Relaxed structures from a DFT study of interstitial Cu in SiGe (F-43m)

They can include metastable forms and reference structures, such as a clean host or a free molecule. Learned potentials proposed many of the starting structures, and made any amorphous part.

A periodic cell (CuGe108Si108, net moment 1 μB), relaxed in HSE06:
217
Lattice="-0.0001 0 -16.6403 16.6402 0 0.0001 0 -16.6402 0" pbc="T T T"
Ge 8.318 -13.869 -16.638
Ge 13.897 -13.898 -16.61
Ge 0.004 -11.094 -16.637
Ge 5.542 -11.092 -16.637
Ge 11.093 -11.093 -16.609
Ge 8.289 -8.29 -16.61
Ge 13.868 -8.318 -16.638
Ge 5.541 -5.541 -16.638
Ge 11.092 -5.542 -16.637
Ge 0.005 -0.005 -16.639
Ge 11.094 -0.004 -16.637
Si 1.388 -15.254 -15.253
Si 6.931 -15.255 -15.252
Si 4.158 -12.48 -15.251
Si 1.388 -9.706 -15.251
Si 4.159 -6.933 -15.253
Si 15.255 -6.931 -15.252
Si 1.387 -4.16 -15.253
Si 6.933 -4.159 -15.253
Si 12.48 -4.158 -15.251
Si 4.16 -1.387 -15.253
Si 9.706 -1.388 -15.251
Si 15.254 -1.388 -15.253
Si 12.478 -15.265 -15.242
Si 9.699 -12.487 -15.242
Si 15.265 -12.478 -15.242
Si 6.922 -9.709 -15.242
Si 12.487 -9.699 -15.242
Si 9.709 -6.922 -15.242
Ge 0.005 -13.869 -13.862
Ge 5.546 -13.867 -13.866
Ge 11.094 -13.87 -13.863
Ge 2.773 -11.093 -13.865
Ge 8.317 -11.092 -13.863
Ge 13.87 -11.094 -13.863
Ge 0 -8.32 -13.867
Ge 5.541 -8.318 -13.862
Ge 11.092 -8.317 -13.863
Ge 2.773 -5.546 -13.867
Ge 8.318 -5.541 -13.862
Ge 13.867 -5.546 -13.866
Ge 0 -2.774 -13.867
Ge 5.546 -2.773 -13.867
Ge 11.093 -2.773 -13.865
Ge 2.774 0 -13.867
Ge 8.32 0 -13.866
Ge 13.868 -0.005 -13.862
Si 4.16 -15.254 -12.48
Si 9.706 -15.256 -12.479
Si 15.254 -15.254 -12.479
Si 1.389 -12.48 -12.478
Si 6.931 -12.48 -12.479
Si 12.48 -12.48 -12.48
Si 4.158 -9.707 -12.478
Si 9.707 -9.707 -12.48
Si 15.256 -9.706 -12.479
Si 1.387 -6.933 -12.48
Si 6.933 -6.933 -12.479
Si 12.48 -6.931 -12.479
Si 4.16 -4.16 -12.48
Si 9.707 -4.158 -12.478
Si 15.254 -4.16 -12.48
Si 1.386 -1.387 -12.48
Si 6.933 -1.387 -12.48
Si 12.48 -1.389 -12.478
Ge 2.773 -13.867 -11.094
Ge 8.32 -13.867 -11.094
Ge 13.867 -13.867 -11.093
Ge 0.002 -11.093 -11.094
Ge 5.545 -11.093 -11.094
Ge 11.093 -11.093 -11.094
Ge 2.773 -8.32 -11.094
Ge 8.32 -8.32 -11.093
Ge 13.867 -8.32 -11.094
Ge 0 -5.546 -11.094
Ge 5.546 -5.546 -11.093
Ge 11.093 -5.545 -11.094
Ge 2.773 -2.773 -11.094
Ge 8.32 -2.773 -11.094
Ge 13.867 -2.773 -11.094
Ge 0 0 -11.093
Ge 5.546 0 -11.094
Ge 11.093 -0.002 -11.094
Si 1.387 -15.254 -9.707
Si 6.933 -15.254 -9.708
Si 12.48 -15.256 -9.708
Si 4.158 -12.48 -9.709
Si 9.707 -12.48 -9.707
Si 15.256 -12.48 -9.708
Si 1.389 -9.707 -9.709
Si 6.931 -9.706 -9.708
Si 12.48 -9.707 -9.707
Si 4.16 -6.933 -9.707
Si 9.706 -6.931 -9.708
Si 15.254 -6.933 -9.708
Si 1.387 -4.16 -9.707
Si 6.933 -4.16 -9.707
Si 12.48 -4.158 -9.709
Si 4.16 -1.387 -9.707
Si 9.707 -1.389 -9.709
Si 15.254 -1.387 -9.707
Ge 0 -13.867 -8.321
Ge 5.541 -13.869 -8.326
Ge 11.092 -13.87 -8.324
Ge 2.773 -11.093 -8.322
Ge 8.317 -11.094 -8.324
Ge 13.87 -11.092 -8.324
Ge 0.005 -8.318 -8.326
Ge 5.546 -8.32 -8.321
Ge 11.094 -8.317 -8.324
Ge 2.774 -5.546 -8.32
Ge 8.32 -5.546 -8.321
Ge 13.869 -5.541 -8.326
Ge 0 -2.773 -8.321
Ge 5.546 -2.774 -8.32
Ge 11.093 -2.773 -8.322
Ge 2.773 0 -8.321
Ge 8.318 -0.005 -8.326
Ge 13.867 0 -8.321
Si 4.159 -15.254 -6.934
Si 9.709 -15.265 -6.945
Si 15.255 -15.255 -6.935
Si 1.388 -12.481 -6.936
Si 6.922 -12.478 -6.945
Si 12.488 -12.488 -6.946
Si 4.159 -9.706 -6.936
Si 9.699 -9.699 -6.945
Si 15.265 -9.709 -6.945
Si 1.388 -6.933 -6.934
Si 6.932 -6.932 -6.935
Si 12.478 -6.922 -6.945
Si 4.16 -4.16 -6.934
Si 9.706 -4.159 -6.936
Si 15.254 -4.159 -6.934
Si 1.387 -1.387 -6.934
Si 6.933 -1.388 -6.934
Si 12.48 -1.388 -6.936
Ge 8.289 -13.898 -5.578
Ge 0.004 -11.092 -5.55
Ge 5.543 -11.094 -5.55
Ge 11.093 -11.093 -5.578
Ge 13.898 -8.289 -5.578
Ge 11.094 -5.543 -5.55
Ge 11.092 -0.004 -5.55
Ge 2.773 -13.867 -5.547
Ge 13.869 -13.869 -5.549
Ge 2.774 -8.32 -5.547
Ge 8.318 -8.318 -5.549
Ge 0.005 -5.541 -5.549
Ge 5.546 -5.546 -5.547
Ge 2.773 -2.773 -5.547
Ge 8.32 -2.774 -5.547
Ge 13.867 -2.773 -5.547
Ge 0 0 -5.547
Ge 5.541 -0.005 -5.549
Si 1.388 -15.256 -4.161
Si 6.922 -15.265 -4.158
Si 12.488 -15.265 -4.168
Si 4.16 -12.48 -4.16
Si 9.678 -12.508 -4.188
Si 15.265 -12.488 -4.168
Si 1.387 -9.707 -4.16
Si 6.921 -9.699 -4.168
Si 12.508 -9.679 -4.188
Si 4.159 -6.931 -4.16
Si 9.699 -6.921 -4.168
Si 15.265 -6.922 -4.158
Si 1.389 -4.158 -4.16
Si 6.931 -4.159 -4.16
Si 12.48 -4.16 -4.16
Si 4.158 -1.389 -4.16
Si 9.707 -1.387 -4.16
Si 15.256 -1.388 -4.16
Ge 0.004 -13.87 -2.773
Ge 5.543 -13.87 -2.774
Ge 11.093 -13.898 -2.773
Ge 2.773 -11.093 -2.773
Ge 8.289 -11.093 -2.773
Cu 11.094 -11.095 -2.774
Ge 13.898 -11.093 -2.773
Ge 0.004 -8.317 -2.774
Ge 5.543 -8.317 -2.772
Ge 11.093 -8.289 -2.773
Ge 2.773 -5.545 -2.773
Ge 8.317 -5.543 -2.772
Ge 13.87 -5.543 -2.774
Ge 0.002 -2.773 -2.773
Ge 5.545 -2.773 -2.773
Ge 11.093 -2.773 -2.773
Ge 2.773 -0.002 -2.773
Ge 8.317 -0.004 -2.774
Ge 13.87 -0.004 -2.773
Si 4.159 -15.256 -1.386
Si 9.699 -15.265 -1.379
Si 15.265 -15.265 -1.389
Si 1.387 -12.48 -1.387
Si 6.921 -12.488 -1.379
Si 12.508 -12.508 -1.358
Si 4.16 -9.707 -1.387
Si 9.679 -9.679 -1.359
Si 15.265 -9.699 -1.379
Si 1.388 -6.931 -1.386
Si 6.922 -6.922 -1.389
Si 12.488 -6.921 -1.379
Si 4.158 -4.158 -1.387
Si 9.707 -4.16 -1.387
Si 15.256 -4.159 -1.386
Si 1.389 -1.389 -1.387
Si 6.931 -1.388 -1.386
Si 12.48 -1.387 -1.387
Ge 2.774 -13.867 0
Ge 2.773 -8.32 0
Ge 0 -5.546 0
Ge 2.773 -2.773 0
Ge 8.32 -2.773 0
Ge 13.867 -2.774 0
Ge 5.546 0 0

A periodic cell (CuGe108Si108, charge +1), relaxed in HSE06:
217
Lattice="-0.0001 0 -16.6403 16.6402 0 0.0001 0 -16.6402 0" pbc="T T T"
Ge 8.313 -13.874 -16.633
Ge 13.903 -13.903 -16.604
Ge 11.093 -11.093 -16.608
Ge 8.284 -8.284 -16.604
Ge 13.874 -8.313 -16.633
Ge 5.541 -5.541 -16.637
Ge 0.005 -0.005 -16.637
Si 1.388 -15.255 -15.252
Si 4.158 -12.482 -15.251
Si 1.389 -9.705 -15.251
Si 4.158 -6.932 -15.252
Si 1.387 -4.159 -15.253
Si 6.932 -4.158 -15.252
Si 12.482 -4.158 -15.251
Si 4.159 -1.388 -15.253
Si 9.705 -1.389 -15.251
Si 15.255 -1.388 -15.252
Si 6.927 -15.26 -15.247
Si 12.473 -15.265 -15.242
Si 9.694 -12.492 -15.245
Si 15.265 -12.473 -15.242
Si 6.921 -9.713 -15.242
Si 12.492 -9.694 -15.245
Si 9.713 -6.922 -15.242
Si 15.26 -6.927 -15.247
Ge 0.005 -13.87 -13.861
Ge 5.544 -13.867 -13.865
Ge 11.094 -13.868 -13.861
Ge 2.773 -11.093 -13.866
Ge 8.318 -11.093 -13.861
Ge 13.868 -11.094 -13.861
Ge 0.002 -8.319 -13.865
Ge 5.541 -8.317 -13.862
Ge 11.093 -8.319 -13.861
Ge 2.773 -5.545 -13.866
Ge 8.316 -5.541 -13.862
Ge 13.867 -5.544 -13.865
Ge 0.001 -2.774 -13.866
Ge 5.545 -2.773 -13.866
Ge 11.093 -2.773 -13.866
Ge 2.774 -0.001 -13.866
Ge 8.319 -0.002 -13.865
Ge 13.87 -0.005 -13.861
Si 4.159 -15.255 -12.479
Si 9.705 -15.256 -12.478
Si 15.255 -15.255 -12.478
Si 1.389 -12.48 -12.478
Si 6.931 -12.482 -12.478
Si 12.48 -12.48 -12.477
Si 4.158 -9.707 -12.478
Si 9.706 -9.706 -12.477
Si 15.256 -9.705 -12.478
Si 1.388 -6.932 -12.479
Si 6.932 -6.932 -12.479
Si 12.482 -6.931 -12.478
Si 4.159 -4.159 -12.48
Si 9.707 -4.158 -12.478
Si 15.255 -4.159 -12.479
Si 1.387 -1.387 -12.48
Si 6.932 -1.388 -12.479
Si 12.48 -1.389 -12.478
Ge 2.773 -13.868 -11.094
Ge 8.319 -13.868 -11.093
Ge 13.868 -13.868 -11.094
Ge 0.001 -11.093 -11.094
Ge 5.545 -11.093 -11.094
Ge 11.093 -11.093 -11.094
Ge 2.773 -8.319 -11.094
Ge 8.319 -8.319 -11.094
Ge 13.868 -8.319 -11.093
Ge 0.001 -5.545 -11.094
Ge 5.545 -5.545 -11.093
Ge 11.093 -5.545 -11.094
Ge 2.773 -2.773 -11.094
Ge 8.319 -2.773 -11.094
Ge 13.868 -2.773 -11.094
Ge 0.001 -0.001 -11.093
Ge 5.545 -0.001 -11.094
Ge 11.093 -0.001 -11.094
Si 1.388 -15.255 -9.708
Si 6.932 -15.255 -9.709
Si 12.482 -15.256 -9.709
Si 4.158 -12.48 -9.709
Si 9.706 -12.48 -9.71
Si 15.256 -12.482 -9.709
Si 1.389 -9.707 -9.709
Si 6.931 -9.705 -9.709
Si 12.48 -9.706 -9.71
Si 4.159 -6.932 -9.708
Si 9.705 -6.931 -9.709
Si 15.255 -6.932 -9.709
Si 1.387 -4.159 -9.707
Si 6.932 -4.159 -9.708
Si 12.48 -4.158 -9.709
Si 4.159 -1.387 -9.707
Si 9.707 -1.389 -9.709
Si 15.255 -1.388 -9.708
Ge 0.002 -13.867 -8.323
Ge 5.541 -13.87 -8.326
Ge 11.093 -13.868 -8.326
Ge 2.773 -11.093 -8.322
Ge 8.318 -11.094 -8.326
Ge 13.868 -11.093 -8.326
Ge 0.005 -8.317 -8.326
Ge 5.544 -8.319 -8.323
Ge 11.094 -8.318 -8.326
Ge 2.774 -5.545 -8.321
Ge 8.319 -5.544 -8.323
Ge 13.87 -5.541 -8.326
Ge 0.001 -2.773 -8.321
Ge 5.545 -2.774 -8.321
Ge 11.093 -2.773 -8.322
Ge 2.773 -0.001 -8.321
Ge 8.316 -0.005 -8.326
Ge 13.867 -0.002 -8.322
Si 4.158 -15.255 -6.935
Si 9.713 -15.265 -6.945
Si 15.26 -15.26 -6.94
Si 1.389 -12.482 -6.936
Si 6.922 -12.473 -6.945
Si 12.492 -12.492 -6.942
Si 4.158 -9.705 -6.936
Si 9.694 -9.694 -6.942
Si 15.265 -9.713 -6.945
Si 1.388 -6.932 -6.935
Si 6.927 -6.927 -6.94
Si 12.473 -6.922 -6.945
Si 4.159 -4.159 -6.935
Si 9.705 -4.158 -6.936
Si 15.255 -4.158 -6.935
Si 1.388 -1.388 -6.935
Si 6.932 -1.388 -6.935
Si 12.482 -1.389 -6.936
Ge 8.284 -13.903 -5.583
Ge 13.874 -13.874 -5.554
Ge 11.093 -11.093 -5.579
Ge 8.313 -8.313 -5.554
Ge 13.903 -8.284 -5.583
Ge 0.005 -5.541 -5.55
Ge 5.541 -0.005 -5.55
Ge 2.774 -13.868 -5.548
Ge 0.006 -11.093 -5.548
Ge 5.541 -11.094 -5.548
Ge 2.773 -8.319 -5.548
Ge 5.544 -5.544 -5.547
Ge 11.094 -5.541 -5.548
Ge 2.773 -2.773 -5.548
Ge 8.319 -2.773 -5.548
Ge 13.868 -2.774 -5.548
Ge 0.002 -0.002 -5.547
Ge 11.093 -0.006 -5.548
Si 1.389 -15.256 -4.162
Si 6.922 -15.265 -4.153
Si 12.492 -15.262 -4.172
Si 4.157 -12.48 -4.161
Si 9.669 -12.517 -4.198
Si 15.262 -12.492 -4.173
Si 1.389 -9.706 -4.161
Si 6.924 -9.694 -4.173
Si 12.517 -9.669 -4.198
Si 4.158 -6.931 -4.162
Si 9.694 -6.924 -4.173
Si 15.265 -6.922 -4.153
Si 1.389 -4.158 -4.16
Si 6.931 -4.158 -4.162
Si 12.48 -4.157 -4.161
Si 4.158 -1.389 -4.16
Si 9.706 -1.389 -4.161
Si 15.256 -1.389 -4.162
Ge 0.006 -13.868 -2.773
Ge 5.541 -13.868 -2.774
Ge 11.093 -13.899 -2.773
Ge 2.773 -11.093 -2.774
Ge 8.288 -11.093 -2.774
Cu 11.095 -11.095 -2.771
Ge 13.899 -11.094 -2.774
Ge 0.006 -8.319 -2.774
Ge 5.54 -8.318 -2.773
Ge 11.093 -8.288 -2.774
Ge 2.773 -5.545 -2.773
Ge 8.318 -5.54 -2.773
Ge 13.868 -5.541 -2.774
Ge 0.001 -2.773 -2.773
Ge 5.545 -2.773 -2.773
Ge 11.093 -2.773 -2.773
Ge 2.773 -0.001 -2.773
Ge 8.319 -0.006 -2.774
Ge 13.868 -0.006 -2.773
Si 4.158 -15.256 -1.385
Si 9.694 -15.262 -1.374
Si 15.265 -15.265 -1.393
Si 1.389 -12.48 -1.386
Si 6.925 -12.492 -1.374
Si 4.157 -9.706 -1.386
Si 15.262 -9.694 -1.374
Si 1.389 -6.931 -1.385
Si 6.922 -6.922 -1.394
Si 12.492 -6.925 -1.375
Si 4.158 -4.158 -1.387
Si 9.706 -4.157 -1.386
Si 15.256 -4.158 -1.385
Si 1.389 -1.389 -1.387
Si 6.931 -1.389 -1.385
Si 12.48 -1.389 -1.386
Si 12.518 -12.518 -1.348
Si 9.669 -9.669 -1.35
Ge 2.773 -13.868 0.001
Ge 0.006 -11.094 0.001
Ge 5.54 -11.093 0.001
Ge 2.773 -8.319 0.001
Ge 0.002 -5.544 0
Ge 11.093 -5.541 0.001
Ge 2.773 -2.773 0.001
Ge 8.319 -2.774 0.001
Ge 13.868 -2.773 0.001
Ge 5.544 -0.002 0
Ge 11.094 -0.006 0.001

A periodic cell (CuGe108Si108, charge +1), relaxed in HSE06:
217
Lattice="-0.0001 0 -16.6403 16.6402 0 0.0001 0 -16.6402 0" pbc="T T T"
Ge 8.313 -13.874 -16.634
Ge 13.903 -13.903 -16.605
Ge 11.094 -11.094 -16.609
Ge 8.284 -8.284 -16.605
Ge 13.874 -8.313 -16.634
Ge 5.542 -5.541 -16.637
Ge 0.006 -0.006 -16.637
Si 1.389 -15.255 -15.253
Si 4.158 -12.482 -15.252
Si 1.389 -9.705 -15.252
Si 4.159 -6.932 -15.253
Si 1.388 -4.159 -15.253
Si 6.932 -4.158 -15.253
Si 12.482 -4.158 -15.252
Si 4.159 -1.388 -15.253
Si 9.705 -1.389 -15.252
Si 15.255 -1.389 -15.253
Si 6.927 -15.26 -15.248
Si 12.474 -15.265 -15.242
Si 9.695 -12.493 -15.245
Si 15.266 -12.474 -15.242
Si 6.922 -9.714 -15.242
Si 12.493 -9.695 -15.245
Si 9.714 -6.922 -15.242
Si 15.26 -6.927 -15.248
Ge 0.006 -13.871 -13.862
Ge 5.545 -13.868 -13.865
Ge 11.094 -13.868 -13.861
Ge 2.774 -11.094 -13.866
Ge 8.319 -11.093 -13.861
Ge 13.869 -11.094 -13.861
Ge 0.003 -8.32 -13.865
Ge 5.542 -8.317 -13.862
Ge 11.093 -8.319 -13.861
Ge 2.773 -5.546 -13.866
Ge 8.317 -5.541 -13.862
Ge 13.868 -5.545 -13.865
Ge 0.001 -2.774 -13.866
Ge 5.546 -2.773 -13.866
Ge 11.094 -2.774 -13.866
Ge 2.774 -0.001 -13.866
Ge 8.32 -0.002 -13.865
Ge 13.871 -0.006 -13.862
Si 4.159 -15.255 -12.48
Si 9.705 -15.256 -12.478
Si 15.255 -15.255 -12.479
Si 1.389 -12.48 -12.479
Si 6.931 -12.482 -12.478
Si 12.481 -12.481 -12.478
Si 4.158 -9.707 -12.479
Si 9.707 -9.707 -12.478
Si 15.256 -9.705 -12.478
Si 1.388 -6.932 -12.48
Si 6.932 -6.932 -12.479
Si 12.482 -6.931 -12.478
Si 4.16 -4.16 -12.48
Si 9.707 -4.158 -12.478
Si 15.255 -4.159 -12.48
Si 1.387 -1.387 -12.48
Si 6.932 -1.388 -12.48
Si 12.48 -1.389 -12.478
Ge 2.774 -13.868 -11.094
Ge 8.319 -13.868 -11.094
Ge 13.869 -13.868 -11.094
Ge 0.002 -11.094 -11.094
Ge 5.546 -11.094 -11.094
Ge 11.094 -11.094 -11.094
Ge 2.774 -8.319 -11.094
Ge 8.319 -8.319 -11.094
Ge 13.868 -8.319 -11.094
Ge 0.001 -5.546 -11.095
Ge 5.546 -5.546 -11.094
Ge 11.094 -5.546 -11.094
Ge 2.774 -2.774 -11.094
Ge 8.319 -2.773 -11.094
Ge 13.868 -2.774 -11.094
Ge 0.001 -0.001 -11.094
Ge 5.546 -0.001 -11.094
Ge 11.094 -0.001 -11.094
Si 1.388 -15.255 -9.708
Si 6.932 -15.255 -9.709
Si 12.483 -15.256 -9.71
Si 4.158 -12.48 -9.71
Si 9.707 -12.481 -9.71
Si 15.256 -12.482 -9.71
Si 1.389 -9.707 -9.71
Si 6.931 -9.705 -9.71
Si 12.481 -9.707 -9.71
Si 4.159 -6.932 -9.708
Si 9.705 -6.931 -9.71
Si 15.255 -6.932 -9.709
Si 1.387 -4.16 -9.708
Si 6.932 -4.159 -9.708
Si 12.48 -4.158 -9.709
Si 4.16 -1.387 -9.708
Si 9.707 -1.389 -9.71
Si 15.255 -1.388 -9.708
Ge 0.003 -13.868 -8.323
Ge 5.542 -13.87 -8.326
Ge 11.093 -13.868 -8.327
Ge 2.774 -11.094 -8.322
Ge 8.319 -11.094 -8.327
Ge 13.869 -11.093 -8.327
Ge 0.006 -8.317 -8.326
Ge 5.545 -8.32 -8.323
Ge 11.094 -8.319 -8.327
Ge 2.774 -5.546 -8.322
Ge 8.32 -5.545 -8.323
Ge 13.871 -5.542 -8.326
Ge 0.001 -2.773 -8.322
Ge 5.546 -2.774 -8.322
Ge 11.094 -2.774 -8.322
Ge 2.773 -0.001 -8.322
Ge 8.317 -0.006 -8.326
Ge 13.868 -0.002 -8.323
Si 4.159 -15.255 -6.935
Si 9.714 -15.265 -6.946
Si 15.26 -15.26 -6.94
Si 1.389 -12.482 -6.936
Si 6.922 -12.473 -6.946
Si 12.493 -12.493 -6.943
Si 4.158 -9.705 -6.936
Si 9.695 -9.695 -6.943
Si 15.266 -9.714 -6.946
Si 1.389 -6.932 -6.935
Si 6.927 -6.927 -6.94
Si 12.474 -6.922 -6.946
Si 4.159 -4.159 -6.935
Si 9.705 -4.158 -6.936
Si 15.255 -4.159 -6.935
Si 1.388 -1.388 -6.935
Si 6.932 -1.389 -6.935
Si 12.483 -1.389 -6.936
Ge 8.284 -13.903 -5.583
Ge 13.874 -13.874 -5.554
Ge 11.094 -11.094 -5.579
Ge 8.313 -8.313 -5.554
Ge 13.903 -8.284 -5.583
Ge 0.006 -5.541 -5.551
Ge 5.542 -0.006 -5.551
Ge 2.774 -13.868 -5.549
Ge 0.006 -11.093 -5.549
Ge 5.541 -11.094 -5.549
Ge 2.773 -8.319 -5.549
Ge 5.545 -5.545 -5.548
Ge 11.094 -5.541 -5.549
Ge 2.774 -2.774 -5.549
Ge 8.319 -2.773 -5.549
Ge 13.869 -2.774 -5.549
Ge 0.003 -0.002 -5.548
Ge 11.093 -0.006 -5.549
Si 1.389 -15.256 -4.163
Si 6.922 -15.265 -4.154
Si 12.493 -15.262 -4.173
Si 4.158 -12.481 -4.161
Si 9.67 -12.518 -4.198
Si 15.263 -12.493 -4.173
Si 1.39 -9.707 -4.161
Si 6.925 -9.695 -4.173
Si 12.518 -9.669 -4.198
Si 4.158 -6.931 -4.163
Si 9.695 -6.925 -4.173
Si 15.266 -6.922 -4.154
Si 1.389 -4.158 -4.161
Si 6.931 -4.158 -4.163
Si 12.481 -4.157 -4.161
Si 4.158 -1.389 -4.16
Si 9.707 -1.39 -4.161
Si 15.256 -1.389 -4.163
Ge 0.006 -13.868 -2.774
Ge 5.541 -13.868 -2.774
Ge 11.094 -13.899 -2.774
Ge 2.774 -11.094 -2.774
Ge 8.288 -11.094 -2.774
Cu 11.094 -11.093 -2.774
Ge 13.899 -11.094 -2.774
Ge 0.006 -8.319 -2.774
Ge 5.541 -8.319 -2.774
Ge 11.094 -8.288 -2.774
Ge 2.774 -5.546 -2.774
Ge 8.319 -5.541 -2.773
Ge 13.869 -5.541 -2.774
Ge 0.002 -2.774 -2.774
Ge 5.546 -2.774 -2.774
Ge 11.094 -2.774 -2.774
Ge 2.774 -0.001 -2.774
Ge 8.319 -0.006 -2.774
Ge 13.869 -0.006 -2.773
Si 4.158 -15.256 -1.385
Si 9.695 -15.262 -1.375
Si 15.266 -15.265 -1.394
Si 1.39 -12.481 -1.387
Si 6.925 -12.493 -1.375
Si 4.158 -9.707 -1.387
Si 15.263 -9.695 -1.375
Si 1.389 -6.931 -1.385
Si 6.922 -6.922 -1.394
Si 12.493 -6.925 -1.375
Si 4.158 -4.158 -1.387
Si 9.707 -4.157 -1.387
Si 15.256 -4.158 -1.385
Si 1.389 -1.389 -1.387
Si 6.931 -1.389 -1.385
Si 12.481 -1.39 -1.387
Si 12.518 -12.518 -1.349
Si 9.67 -9.669 -1.35
Ge 2.773 -13.868 0.001
Ge 0.006 -11.094 0.001
Ge 5.541 -11.093 0.001
Ge 2.774 -8.319 0.001
Ge 0.003 -5.545 0
Ge 11.093 -5.541 0.001
Ge 2.774 -2.774 0.001
Ge 8.319 -2.774 0.001
Ge 13.869 -2.773 0.001
Ge 5.545 -0.002 0
Ge 11.094 -0.006 0.001
